Calculated properties

- bixbyite indium oxide (Ia3̄), Cl on the O site (ClO), +1 charge state, 1 × 10²⁰ defects per cm³, excluding phonon scattering by free carriers: r²SCAN + T-matrix and Boltzmann transport (remark: this method missed its lab check on dopants that give free carriers; the defect's scattering is probably a little low) mean phonon-defect scattering rate from the force-constant change alone (0.5 THz) 0.018 ns⁻¹, mean phonon-defect scattering rate from the force-constant change alone (1 THz) 0.30 ns⁻¹, mean phonon-defect scattering rate from the force-constant change alone (1.5 THz) 1.9 ns⁻¹, mean phonon-defect scattering rate from the force-constant change alone (2 THz) 11 ns⁻¹, mean phonon-defect scattering rate from the force-constant change alone (3 THz) 47 ns⁻¹, mean phonon-defect scattering rate from the force-constant change alone (4 THz) 42 ns⁻¹
- β-gallium oxide (C2/m), P on the O site (PO), 3-coordinated O site shared by two Ga tetrahedra, net charge -1, phosphorus shifted off the lattice site, phonon–carrier scattering omitted, N_defect = 1×10^20 cm^-3: PBEsol (partly with r²SCAN force constants) + T-matrix and Boltzmann transport (remark: the same calculation in r2SCAN missed its lab check on dopants that give free carriers; the defect's scattering is probably a little low; the longest shear waves are probably too slow) mean phonon-defect scattering rate from the force-constant change alone (1 THz) 1.4 ns⁻¹
- rutile germanium dioxide (P4₂/mnm), Sb on the Ge site (SbGe), +1 charge state, 1 × 10²⁰ defects per cm³, excluding phonon scattering by free carriers: HSE06 (partly with r²SCAN force constants) + T-matrix and Boltzmann transport (remark: the same calculation in r2SCAN missed its lab check on dopants that give free carriers; the defect's scattering is probably a little low) mean phonon-defect scattering rate from the force-constant change alone (1.5 THz) 0.059 ns⁻¹, mean phonon-defect scattering rate from the force-constant change alone (2 THz) 0.17 ns⁻¹, mean phonon-defect scattering rate from the force-constant change alone (3 THz) 0.85 ns⁻¹, mean phonon-defect scattering rate from the force-constant change alone (4 THz) 3.7 ns⁻¹, mean phonon-defect scattering rate from the force-constant change alone (6 THz) 15 ns⁻¹, mean phonon-defect scattering rate from the force-constant change alone (8 THz) 23 ns⁻¹
- zinc-blende boron phosphide, N at an interstitial site (Nᵢ), +1 charge state, 1 × 10²⁰ defects per cm³, excluding phonon scattering by free carriers: r²SCAN + T-matrix and Boltzmann transport (remark: this method missed its lab check on dopants that give free carriers) mean phonon-defect scattering rate from the force-constant change alone (1.5 THz) 0.12 ns⁻¹, mean phonon-defect scattering rate from the force-constant change alone (2 THz) 0.40 ns⁻¹, mean phonon-defect scattering rate from the force-constant change alone (3 THz) 2.5 ns⁻¹, mean phonon-defect scattering rate from the force-constant change alone (4 THz) 12 ns⁻¹, mean phonon-defect scattering rate from the force-constant change alone (6 THz) 110 ns⁻¹, mean phonon-defect scattering rate from the force-constant change alone (8 THz) 91 ns⁻¹
- zinc-blende GaAs (F-43m), H on As's site, neutral, H relaxed off the site, like an interstitial beside a vacancy, 1e20 defects/cm³: r²SCAN + T-matrix and Boltzmann transport (remark: this method missed its lab check; rough, as an atom is too loosely held to be harmonic) mean phonon-defect scattering rate from the force-constant change alone (0.5 THz) 1.1 ns⁻¹, mean phonon-defect scattering rate from the force-constant change alone (1 THz) 55 ns⁻¹, mean phonon-defect scattering rate from the force-constant change alone (1.5 THz) 47 ns⁻¹, mean phonon-defect scattering rate from the force-constant change alone (2 THz) 84 ns⁻¹, mean phonon-defect scattering rate from the force-constant change alone (3 THz) 78 ns⁻¹, mean phonon-defect scattering rate from the force-constant change alone (4 THz) 160 ns⁻¹
- zinc-blende aluminum phosphide, O on the P site (OP), 1×10²⁰ cm⁻³ defects in the +1 charge state, O displaced from the lattice site on relaxation, without phonon–carrier scattering: PBEsol (partly with r²SCAN force constants) + T-matrix and Boltzmann transport (remark: the same calculation in r2SCAN missed its lab check on dopants that give free carriers; the defect's scattering is probably a little low) mean phonon-defect scattering rate from the force-constant change alone (1 THz) 0.25 ns⁻¹, mean phonon-defect scattering rate from the force-constant change alone (1.5 THz) 1.7 ns⁻¹, mean phonon-defect scattering rate from the force-constant change alone (2 THz) 9.0 ns⁻¹, mean phonon-defect scattering rate from the force-constant change alone (3 THz) 85 ns⁻¹, mean phonon-defect scattering rate from the force-constant change alone (4 THz) 86 ns⁻¹, mean phonon-defect scattering rate from the force-constant change alone (6 THz) 120 ns⁻¹
- α-alumina, Ag on the Al site (AgAl), 1×10²⁰ cm⁻³ defects in the -2 charge state, Ag displaced from the lattice site on relaxation, without phonon–carrier scattering: PBEsol (partly with r²SCAN force constants) + T-matrix and Boltzmann transport (remark: the same calculation in r2SCAN missed its lab check on dopants that give free carriers; the defect's scattering is probably a little low) mean phonon-defect scattering rate from the force-constant change alone (2 THz) 1.3 ns⁻¹, mean phonon-defect scattering rate from the force-constant change alone (3 THz) 6.9 ns⁻¹, mean phonon-defect scattering rate from the force-constant change alone (4 THz) 38 ns⁻¹, mean phonon-defect scattering rate from the force-constant change alone (6 THz) 170 ns⁻¹, mean phonon-defect scattering rate from the force-constant change alone (8 THz) 180 ns⁻¹, mean phonon-defect scattering rate from the force-constant change alone (12 THz) 210 ns⁻¹
- 4H-silicon carbide (P6₃mc), Fe on the Si site (FeSi), polytype 4H, Si h-site, defect charge -1, spin 2S = 5, no carrier-phonon scattering, N_def = 1×10²⁰ cm⁻³: r²SCAN + T-matrix and Boltzmann transport (remark: this method missed its lab check on dopants that give free carriers; the defect's scattering is probably a little low; leaves out scattering by the defect's spin or reorientation) mean phonon-defect scattering rate from the force-constant change alone (2 THz) 0.062 ns⁻¹, mean phonon-defect scattering rate from the force-constant change alone (3 THz) 0.32 ns⁻¹, mean phonon-defect scattering rate from the force-constant change alone (4 THz) 1.1 ns⁻¹, mean phonon-defect scattering rate from the force-constant change alone (6 THz) 7.8 ns⁻¹, mean phonon-defect scattering rate from the force-constant change alone (8 THz) 57 ns⁻¹, mean phonon-defect scattering rate from the force-constant change alone (12 THz) 57 ns⁻¹
- wurtzite zinc oxide (P6₃mc), P on the O site (PO), neutral charge state, 1 unpaired electron, defect concentration 1 × 10²⁰ cm⁻³: r²SCAN + T-matrix and Boltzmann transport (remark: this method missed its lab check; leaves out scattering by the defect's spin or reorientation; the change in the bonds probably reaches beyond the atoms calculated; the longest shear waves are probably too slow) mean phonon-defect scattering rate from the force-constant change alone (0.5 THz) 0.30 ns⁻¹, mean phonon-defect scattering rate from the force-constant change alone (1 THz) 3.8 ns⁻¹
- c-boron nitride, Al on the B site (AlB), neutral, defect concentration 1 × 10²⁰ cm⁻³: r²SCAN + T-matrix and Boltzmann transport (remark: this method missed its lab check) mean phonon-defect scattering rate from the force-constant change alone (3 THz) 0.052 ns⁻¹, mean phonon-defect scattering rate from the force-constant change alone (4 THz) 0.17 ns⁻¹, mean phonon-defect scattering rate from the force-constant change alone (6 THz) 1.0 ns⁻¹, mean phonon-defect scattering rate from the force-constant change alone (8 THz) 4.1 ns⁻¹, mean phonon-defect scattering rate from the force-constant change alone (12 THz) 47 ns⁻¹, mean phonon-defect scattering rate from the force-constant change alone (16 THz) 99 ns⁻¹
- rock-salt magnesium oxide, Al at an interstitial site (Alᵢ), +3 charge state, 1 × 10²⁰ defects per cm³, excluding phonon scattering by free carriers: r²SCAN + T-matrix and Boltzmann transport (remark: this method missed its lab check on dopants that give free carriers; the defect's scattering is probably a little low) mean phonon-defect scattering rate from the force-constant change alone (2 THz) 79 ns⁻¹, mean phonon-defect scattering rate from the force-constant change alone (3 THz) 370 ns⁻¹, mean phonon-defect scattering rate from the force-constant change alone (4 THz) 400 ns⁻¹, mean phonon-defect scattering rate from the force-constant change alone (6 THz) 300 ns⁻¹, mean phonon-defect scattering rate from the force-constant change alone (8 THz) 250 ns⁻¹, mean phonon-defect scattering rate from the force-constant change alone (12 THz) 330 ns⁻¹
- zinc-blende aluminum antimonide, O at an interstitial site (Oᵢ), -2 charge state, 1 × 10²⁰ defects per cm³, excluding phonon scattering by free carriers: r²SCAN + T-matrix and Boltzmann transport (remark: this method missed its lab check on dopants that give free carriers; the defect's scattering is probably a little low) mean phonon-defect scattering rate from the force-constant change alone (0.5 THz) 0.20 ns⁻¹, mean phonon-defect scattering rate from the force-constant change alone (1 THz) 3.8 ns⁻¹, mean phonon-defect scattering rate from the force-constant change alone (1.5 THz) 35 ns⁻¹, mean phonon-defect scattering rate from the force-constant change alone (2 THz) 92 ns⁻¹, mean phonon-defect scattering rate from the force-constant change alone (3 THz) 120 ns⁻¹
- zinc-blende GaP (F-43m), W on Ga's site, charge +1, 2 unpaired electrons, no free-carrier scattering, 1e20 defects/cm³: r²SCAN + T-matrix and Boltzmann transport (remark: this method missed its lab check on dopants that give free carriers; the defect's scattering is probably a little low; leaves out scattering by the defect's spin or reorientation) mean phonon-defect scattering rate from the force-constant change alone (0.5 THz) 0.0046 ns⁻¹, mean phonon-defect scattering rate from the force-constant change alone (1 THz) 0.086 ns⁻¹, mean phonon-defect scattering rate from the force-constant change alone (1.5 THz) 0.58 ns⁻¹, mean phonon-defect scattering rate from the force-constant change alone (2 THz) 2.7 ns⁻¹, mean phonon-defect scattering rate from the force-constant change alone (3 THz) 22 ns⁻¹
- zinc-blende indium phosphide (F4̄3m), B on the In site (BIn), neutral, defect concentration 1 × 10²⁰ cm⁻³: PBEsol (partly with r²SCAN force constants) + T-matrix and Boltzmann transport (remark: the same calculation in r2SCAN missed its lab check) mean phonon-defect scattering rate from the force-constant change alone (0.5 THz) 0.051 ns⁻¹, mean phonon-defect scattering rate from the force-constant change alone (1 THz) 1.4 ns⁻¹, mean phonon-defect scattering rate from the force-constant change alone (1.5 THz) 17 ns⁻¹, mean phonon-defect scattering rate from the force-constant change alone (2 THz) 64 ns⁻¹, mean phonon-defect scattering rate from the force-constant change alone (3 THz) 62 ns⁻¹
- zinc-blende GeSi (F4̄3m), Hf on the Ge site (HfGe), ordered configuration, 1×10²⁰ cm⁻³ neutral defects, Hf displaced from the lattice site on relaxation: r²SCAN + T-matrix and Boltzmann transport (remark: this method missed its lab check; the real, disordered material conducts heat much less well) mean phonon-defect scattering rate from the force-constant change alone (0.5 THz) 0.060 ns⁻¹, mean phonon-defect scattering rate from the force-constant change alone (1 THz) 1.2 ns⁻¹, mean phonon-defect scattering rate from the force-constant change alone (1.5 THz) 12 ns⁻¹, mean phonon-defect scattering rate from the force-constant change alone (2 THz) 95 ns⁻¹, mean phonon-defect scattering rate from the force-constant change alone (3 THz) 99 ns⁻¹, mean phonon-defect scattering rate from the force-constant change alone (4 THz) 64 ns⁻¹
- diamond-cubic Ge (Fd-3m), Rh on Ge's site, charge -1, no free-carrier scattering, 1e20 defects/cm³: HSE06 (partly with r²SCAN force constants) + T-matrix and Boltzmann transport (remark: the same calculation in r2SCAN missed its lab check on dopants that give free carriers; rough, as its electronic state depends on the k-points; rough, as an atom is too loosely held to be harmonic; the force constants are rough) mean phonon-defect scattering rate from the force-constant change alone (0.5 THz) 8.6 ns⁻¹, mean phonon-defect scattering rate from the force-constant change alone (1 THz) 200 ns⁻¹, mean phonon-defect scattering rate from the force-constant change alone (1.5 THz) 27 ns⁻¹, mean phonon-defect scattering rate from the force-constant change alone (2 THz) 48 ns⁻¹, mean phonon-defect scattering rate from the force-constant change alone (3 THz) 68 ns⁻¹, mean phonon-defect scattering rate from the force-constant change alone (4 THz) 19 ns⁻¹